formula  system  method  remark  decadic logarithm of the ZPVE-corrected rate constant of the reverse reaction in s⁻¹ at 125 °C  decadic logarithm of the ZPVE-corrected rate constant of the reverse reaction in s⁻¹ at 400 °C
vacant oxygen site near the boundary between (11-20)-oriented ZnO and its amorphous Al2O3 overlayer  5.3 Å into the amorphous Al2O3 from interface 1, total charge +2, reaction: H in the O vacancy + H on a nearby anion → the vacancy + H2  HSE06 + transition-state theory with a kT/h prefactor  one path at one site in one model; not checked against measurements  1.9  6.6
In dangling bond with two As and two O back-bonds close to the interface between Al2O3 and the In-terminated InAs(001) surface  1.0 Å into the InAs from interface 1, the upper cation-terminated (001) face of InAs against Al2O3, total charge 0, reaction: In• + HF → In-F + H  LC-ωPBE + transition-state theory with a kT/h prefactor  one path at one site in one model; the released atom ends up bonded, not free; an end point may not be fully relaxed; may include a change elsewhere in the stack; a carrier stays in the bands, so the reacting atoms have another charge; not checked against measurements  7.8  10.1
near-interface indium dangling bond (backed by two phosphorus atoms and one oxygen atom) in a stack of Al2O3 on indium-terminated InP(001)  0.4 Å into the InP from interface 2, the lower cation-terminated (001) face of InP against Al2O3, total charge 0, reaction: In-H → H in one of that atom's back bonds  r2SCAN + transition-state theory with a kT/h prefactor  one path at one site in one model; the bonds that change differ from those named; the products have a lower arrangement; not checked against measurements  2.6  7.0
regular Si-Si bond near the SiO2/Si(001) interface (model 3)  1.6 Å into the Si from interface 1, total charge 0, reaction: Si-Si + H2S → Si-SH + H-Si  HISS + transition-state theory with a kT/h prefactor  one path at one site in one model; an end point may not be fully relaxed; more than one step, with one saddle converged; the products have a lower arrangement; not checked against measurements  -1.3  4.7
ordinary Si-Si bond in the interfacial region of SiO2 on relaxed Si0.25Ge0.75(001)  0.7 Å into the Si0.25Ge0.75 from interface 2, total charge 0, reaction: Si-Si + H2O → Si-OH + H-Si  r2SCAN + transition-state theory with a kT/h prefactor  one path at one site in one model; the bonds that change differ from those named; not checked against measurements  -5.8  2.1
•Si≡Si3 defect near the HfSiO4/Si(001) interface  0.6 Å into the Si from interface 1, the upper (001) face of Si against HfSiO4, total charge 0, reaction: Si• + H2S → Si-SH + H  HISS + transition-state theory with a kT/h prefactor  one path at one site in one model; a route with other bond changes is lower; the released atom ends up bonded, not free; an end point may not be fully relaxed; more than one step, with one saddle converged; not checked against measurements  9.2  11.0
Si₂Ge≡Si• centre near the interface of SiO2 on Si0.75Ge0.25(110) pseudomorphically strained to Si  0.8 Å into the Si0.75Ge0.25 from interface 2, total charge 0, reaction: Si• + H2O → Si-OH + H  LC-ωPBE + transition-state theory with a kT/h prefactor  one path at one site in one model; the bonds that change differ from those named; the released atom ends up bonded, not free; an end point may not be fully relaxed; not checked against measurements  7.9  10.2
twofold-coordinated N with a dangling bond (bonded to two Si) near the Si2N2O/Si(001) interface  0.9 Å into the amorphous Si2N2O from interface 1, total charge +1, reaction: N-H → bare N + H in a nearby bond  HISS + transition-state theory with a kT/h prefactor  one path at one site in one model; the atom ends bonded to another, not bare; an end point may not be fully relaxed; not checked against measurements  4.5  8.2
O vacancy near the interface of a-SiO2 on ML MoS2  4.5 Å into the amorphous SiO2 from interface 1, total charge +1, reaction: Si-H-Si → Si-Si + H on a nearby anion  r2SCAN+rVV10 + transition-state theory with a kT/h prefactor  one path at one site in one model; the products have a lower arrangement; not checked against measurements  -4.1  3.1
normal Hf–O bond near the HfO2/Ge interface on the (001) face  1.8 Å into the amorphous HfO2 from interface 1, the upper (001) face of Ge against HfO2, total charge 0, reaction: among the atoms of Hf-O + H2O, a step that breaks Ge-Ge, O-Hf, O-Hf, Hf-O and O-H and forms Ge-O, Hf-O, Hf-O and O-H  HSE06 + transition-state theory with a kT/h prefactor  one path at one site in one model; a more direct path may be much lower; an end point may not be fully relaxed; r2SCAN's zero-point terms may not suit the hybrids; not checked against measurements  -16.6  -4.3
a Ge dangling bond (backed by three Ge) near the interface of SiO2 on Ge(001)  1.1 Å into the Ge from interface 2, total charge +1, reaction: Ge-H → bare Ge + H in a nearby bond  HSE06 + transition-state theory with a kT/h prefactor  one path at one site in one model; the products have a lower arrangement; a carrier stays in the bands, so the reacting atoms have another charge; not checked against measurements  6.4  9.3
a Ge dangling bond (backed by two Si and one Ge) near the interface of SiO2 on relaxed Si0.5Ge0.5(001)  0.5 Å into the Si0.5Ge0.5 from interface 2, total charge +1, reaction: Ge-H → bare Ge + H in a nearby bond  r2SCAN + transition-state theory with a kT/h prefactor  one path at one site in one model; the products have a lower arrangement; the same calculation in HSE06 missed its lab check  7.0  9.6
silicon dangling bond back-bonded to one oxygen and two germanium atoms near the interface of HfO2/SiO2 on Si0.75Ge0.25(001) biaxially strained to match silicon  0.4 Å into the Si0.75Ge0.25 from interface 4, the lower (001) face of Si0.75Ge0.25 against SiO2, total charge 0, reaction: Si-H + H2S → Si-SH + H2  HISS + transition-state theory with a kT/h prefactor  one path at one site in one model; more than one step, with one saddle converged; the products have a lower arrangement; not checked against measurements  -1.5  4.6
vacant O site near the boundary between non-crystalline HfO2 and non-crystalline InGaZn4O7  0.2 Å into the amorphous HfO2 from interface 1, total charge +2, reaction: H in the O vacancy + H on a nearby anion → the vacancy + H2  HSE06 + transition-state theory with a kT/h prefactor  one path at one site in one model; the vacancy has moved by the end; may include a change elsewhere in the stack; not checked against measurements  -1.8  4.4
vacant O site near the boundary between non-crystalline La2O3 and non-crystalline HfO2  1.3 Å into the amorphous HfO2 from interface 1, total charge +1, reaction: H in the O vacancy → the vacancy + H on a nearby anion  r2SCAN + transition-state theory with a kT/h prefactor  one path at one site in one model; the products have a lower arrangement; not checked against measurements  9.6  11.2
an O vacancy near the interface of amorphous Y2O3 on amorphous SiO2  0.7 Å into the amorphous Y2O3 from interface 1, total charge 0, reaction: the O vacancy + H2 → 2 H on its cations  r2SCAN + transition-state theory with a kT/h prefactor  one path at one site in one model; the H2 is bound to the site; not checked against measurements  -2.6  4.0